Calculated properties

1. TiSSe in P3m1, isolated sheet, 1 ML: LDA (remark: doubtful) vacuum work function 5.72 eV